Formula  Symmetry  System  Method  Remark  Result
Cl3FRb2V  Immm  +1.6% uniaxial strain along [001]  HSE  not the ground state  maximum spin magnetic moment on a single atom 2.435 Bohr magnetons; strain-induced change in total energy 0.781 meV atom⁻¹; uniaxial stress (tension positive) 0.578 GPa
C2CdNiO6  R-3  +2% biaxial strain in the (0001) plane  DFT-LDA  -  maximum spin magnetic moment on a single atom 1.563 Bohr magnetons